HSEsol run on Mg3ZnTe4 (I-42m) finished: theoretical band gap = 2.91 eV
HSE run on In1 S3 Y1 (P21/m, monoclinic) finished: theoretical band gap = 2.99 eV
HSE run on Nd3TaO7 (Cmcm) (remark: 4f levels left out) finished: theoretical band gap = 5.04 eV
HSE run on F4 La1 Tl1 (Pnma, orthorhombic) finished: theoretical band gap = 4.91 eV
HSE run on Ca1 O5 Ti2 (Pmmn, orthorhombic) finished: theoretical band gap = 4.91 eV
HSE run on lanthanum copper oxytelluride (LaCuOTe) (P4/nmm, tetragonal) finished: theoretical band gap = 2.21 eV; vs measured: band gap 2.4 eV (indirect)
GGA-PBEsol run on ordered PdIn0.5Al0.5 (P4/mmm, tetragonal) finished: theoretical band gap = 0.00 eV
HSE run on GdAsTe (Pnma) finished: theoretical band gap = 0.51 eV
r²SCAN run on Ba3 N2 Sn2 (P21/m, monoclinic) finished: theoretical band gap = 0.00 eV
r2SCAN+rVV10 run on Bi1 N1 Pr2 (P4/nmm, tetragonal) (remark: 4f levels left out) finished: theoretical band gap = 0.00 eV
HSE run on ZnBe2Se3 (Cc) finished: theoretical band gap = 3.51 eV
HSE run on La5NiI5 (C2/m) finished: theoretical band gap = 0.00 eV